Within hybrid DFT (HSE06), the neutral point defect Al_In (site 2 of 2) in Sc3In2AlN6 in Pmm2 (48-atom supercell, referenced to the pure elements) (remark: doubtful: it includes the strain energy of another functional's geometry) is found to have an E_f of -2.36 eV.
The neutral point defect Al_In (site 2 of 2) in ordered In0.75Al0.25Sb in Amm2 (32-atom supercell, referenced to the pure elements) was studied in DFT (LDA) (remark: doubtful: it includes the strain energy of another functional's geometry), where its E_f equals 0.00 eV.